PoSe$_{3}$ (space group Im-3m), (001) surface, 8.8 Å thick film by SCAN+rVV10 → density of states within about 0.2 eV of the Fermi level 0.661 states/eV per atom
intermetallic CaCdPb (space group P-62m), (10-10) surface, 20.0 Å thick film by r2SCAN → density of states within about 0.2 eV of the Fermi level 0.246 states/eV per atom
zirconium platinum germanide (Zr$_{2}$PtGe) (space group P2$_{1}$/m), (010) surface, 3.9 Å thick film by MS0 → density of states within about 0.2 eV of the Fermi level 1.017 states/eV per atom
intermetallic Au$_{2}$In$_{2}$Bi (space group Cmc2$_{1}$), (100) surface, 6.4 Å thick film by HSE06 (remark: doubtful) → density of states within about 0.2 eV of the Fermi level 0.244 states/eV per atom
titanium zinc silicide (Ti$_{2}$Zn$_{5}$Si) (space group Pbam), (100) surface, 13.7 Å thick film by r2SCAN → density of states within about 0.2 eV of the Fermi level 0.520 states/eV per atom
intermetallic BaIrRhCu (space group R3m) by LDA → density of states within about 0.2 eV of the Fermi level 1.191 states/eV per atom, mean Fermi velocity 2.070 10⁵ m/s, largest spin moment on one atom 0.001 μB
calcium platinum phosphide (CaPt$_{3}$P) (space group I4mm) by rev-vdW-DF2 → density of states within about 0.2 eV of the Fermi level 0.595 states/eV per atom
Al, thin film exposing the (0001) face, film thickness ~14 Å by PBEsol (remark: doubtful) → density of states within about 0.2 eV of the Fermi level 0.432 states/eV per atom
Nb2WS5Se (space group Cm) by r2SCAN → density of states within about 0.2 eV of the Fermi level 0.604 states/eV per atom
yttrium aluminum oxide (Y$_{4}$Al$_{2}$O) (space group I4/mmm) by HSE06 → density of states within about 0.2 eV of the Fermi level 0.263 states/eV per atom
intermetallic Ca$_{2}$IrZn$_{6}$ (space group P-3m1) by optPBE-vdW (remark: doubtful) → density of states within about 0.2 eV of the Fermi level 0.338 states/eV per atom
D019 WIr3 (space group P63/mmc), (10-11) surface, 6.4 Å film by HSE06 (remark: doubtful) → density of states within about 0.2 eV of the Fermi level 0.690 states/eV per atom
NiAg8 (space group I4/mmm), (110) surface, 12.0 Å film by HSE06 → density of states within about 0.2 eV of the Fermi level 0.228 states/eV per atom
intermetallic RhAl$_{3}$ (space group P6$_{3}$/mmc), (0001) surface, 7.7 Å thick film by PBEsol → density of states within about 0.2 eV of the Fermi level 0.611 states/eV per atom
intermetallic V$_{8}$Au (space group I4/mmm) by MS0 → density of states within about 0.2 eV of the Fermi level 0.975 states/eV per atom
barium aluminum germanide (BaAl$_{2}$Ge$_{2}$) (space group I4/mmm), (100) surface, 8.5 Å thick film by LDA (remark: doubtful) → density of states within about 0.2 eV of the Fermi level 0.467 states/eV per atom